Simulation summary

Compound & Space group & System & Theory & Lattice constant a [Å] & Lattice constant c [Å] & Average of the 4 shortest interatomic distances from the doping site [Å] & Relative change in volume per atom [%] \\
\hline
LaMnSi & P4/nmm, no. 129 & indium replacing silicon (InSi), 25% In doping & GGA-PBE & 4.202 & 7.404 & 2.682 & 4.243 \\